DFT results

r2SCAN predicts that Rh3Al2In (No. 123) has an enthalpy of formation of -0.94 eV atom⁻¹. PBEsol0 predicts that Mg2Zn4S3Te3 (No. 156) (on the lattice of Cd2Zn4S3Te3) has a calculated lowest direct bandgap of 1.894 eV. GLLB-SC gives stannite Cu2ZnSiTe4 (I-42m) (+0.75% uniaxial strain along [110]) a calculated lowest direct bandgap of 0.852 eV. When unstrained Cu2ZnSiTe4 (stannite, I-42m) is measured, the band gap is 1.47 eV (300 K, direct). LDA gives Cs2ZnF5 (No. 123) (+2% biaxial strain in the (001) plane) (remark: without LO-TO splitting) a highest Γ-point phonon frequency of 458 1/cm. PBEsol+SOC gives Li5AgCu4 (Cmmm) an electronic density of states near the Fermi level (within about 0.2 eV) of 0.319 states/eV per atom. r2SCAN gives BeHgS2 (No. 26) a density ρ of 5.859 g/cm³, a nearest-neighbor distance averaged over all atoms of 2.224 Å, a unit-cell parameter a of 3.684 Å, a lattice constant b of 6.711 Å, a unit cell dimension c of 6.276 Å and a mean distance between the beryllium site and the 4 closest atoms of 2.140 Å. WC predicts that Cr2Mn (No. 63) (-0.8% biaxial strain in the (010) plane) has an electronic density of states near the Fermi level (within about 0.2 eV) of 1.230 states/eV per atom. PBEsol gives Ni2VPO7 (No. 8) an enthalpy of formation of -1.71 eV atom⁻¹. PET-OMAD-S (machine-learned potential) gives Hf2TaCN2 (No. 139) an atomic volume of 11.3 A^3/atom. LDA gives 1T-hafnium disulphide (+1.5% biaxial strain in the (0001) plane) a lowest zone-centre optic mode frequency (negative when imaginary) of 153.5 1/cm. r2SCAN+D3(BJ) gives In2Ga2TeS5 (No. 8) a m_e* of 0.23 m_e. rVV10 predicts that Zr2SnPtSe8 (P3m1) (+1% biaxial strain in the (0001) plane) has a lowest zone-centre optic mode frequency (negative when imaginary) of 16.75 1/cm. DD-RSH-CAM predicts that Al3P2As (No. 119) (at 3 GPa) has a calculated bandgap of 2.20 eV. HSE12 gives CoCu (No. 194) an electronic density of states near the Fermi level (within about 0.4 eV) of 0.334 states/eV per atom, a near-E_F spin polarization of -35.81 % and a largest local magnetic moment (spin contribution) of 2.177 Bohr magnetons. vdW-DF predicts that silver hexafluorotantalate (No. 132) (remark: doubtful: it includes the strain energy of another functional's geometry) has an enthalpy of formation of -3.01 eV atom⁻¹. GFN1-xTB (tight binding) predicts that Pd7Cd (Fm-3m) (-1.2% uniaxial strain along [110]) has a lowest zone-centre optic mode frequency (negative when imaginary) of 66.68 1/cm. AM05 gives Zn6Se5O (Pm) a m_e* of 0.08 m_e. PBEsol gives La3Si2N3O4 (No. 119) a C33 of 228.2 GPa, a C44 of 129.6 GPa, a VRH Poisson's ratio of 0.266, a longitudinal sound velocity v_l (polycrystalline) of 7.042 km s⁻¹, a transverse sound velocity v_t of the polycrystalline aggregate of 3.978 km s⁻¹ and a Debye temperature derived from elastic moduli of 581.1 K. PET-OMat-S (machine-learned potential) gives ScAlN2 (R3m) (at 16 GPa) an atomic volume of 11.6 A^3/atom. PBEsol gives alpha-tin (No. 227) (-1.2% biaxial strain in the (001) plane) an electronic density of states near the Fermi level (within about 0.2 eV) of 0.066 states/eV per atom, a strain energy per atom of 2.237 meV atom⁻¹ and a mean in-plane stress (negative in compression) of -0.744 GPa. PBEsol predicts that Ag2Si (No. 129) has an electronic density of states near the Fermi level (within about 0.2 eV) of 0.396 states/eV per atom. r2SCAN predicts that BaAl2Se2Te2 (No. 66) (+1% uniaxial strain along [100]) (remark: without LO-TO splitting) has a highest Γ-point phonon frequency of 398 1/cm. GW (G₀W₀@HSE06) predicts that monoclinic zinc tungstate (+1.2% uniaxial strain along [001]) has a calculated lowest direct bandgap of 4.916 eV. HSE06 gives YWN3 (No. 161) (at 5 GPa) a calculated lowest direct bandgap of 2.553 eV.